When MgHf2Zr [P4mm] is calculated with r2SCAN, the real permittivity ε′ at 633 nm is -5.4 and the ε″(633 nm) is 22. When Al$_{2}$Ru$_{2}$Sc [P4/mbm, No. 127] is calculated with r2SCAN, the real permittivity ε′ at 633 nm is -2.4 and the ε″(633 nm) is 23. When Ga$_{4}$Au$_{3}$NiLa$_{2}$ [P$\bar{4}$m2, No. 115] is calculated with r2SCAN, the real permittivity ε′ at 633 nm is -3.9 and the ε″(633 nm) is 18. We ran r2SCAN on Zr$_{3}$As$_{2}$P [Immm, No. 71] and found that its real permittivity ε′ at 633 nm is 1.8 and its ε″(633 nm) is 11. We ran r2SCAN on RhSb$_{2}$O$_{6}$ [P4$_{2}$/mnm, No. 136] and found that its real permittivity ε′ at 633 nm is 2.6 and its ε″(633 nm) is 3.1. We ran r2SCAN on AlHf4N2S [P-6m2] and found that its real permittivity ε′ at 633 nm is 0.10 and its ε″(633 nm) is 19. We ran r2SCAN on PdLaCa$_{2}$Sr [P4/mmm, No. 123] and found that its real permittivity ε′ at 633 nm is -6.9 and its ε″(633 nm) is 10. When Sn$_{4}$Al$_{2}$La$_{3}$ [C2/m, No. 12] is calculated with r2SCAN, the real permittivity ε′ at 633 nm is 0.02 and the ε″(633 nm) is 20.